Computed values

* Mg4CdSe5 (R3m), (11-20) surface, 6.4 Å film: LAK (remark: doubtful: it includes the strain energy of another functional's geometry) surface energy 0.56 J/m2